Computed values

AlAgTi in P63/mmc was studied in PBEsol+DMFT, where its largest lasting magnetic moment of any d shell in the paramagnetic regime equals 0.440 μ_B, its max. d-shell μ_inst equals 1.727 μ_B and its m*/m_band equals 1.346.